4H-SiC (P63mc), point defect Pb_C, 4H structure, uncharged defect at the h site of the C sublattice, mean over all directions by r2SCAN + T-matrix and Boltzmann transport (remark: this method missed its lab check) => number density of defects degrading the 300 K lattice thermal conductivity by 10% 1.5e+18 cm^-3, number density of defects degrading the 300 K lattice thermal conductivity by 50% 2.8e+19 cm^-3